DFT results

Calculations on the Sc–vacancy pair in polar HfO₂ (four-coordinated vacancy site, Δμ(O) = −2.6 eV) with VASP (HSE06 single points, Freysoldt) (remark: Fermi level 2 eV below the conduction edge) yield a ΔE_form of 3.02 eV.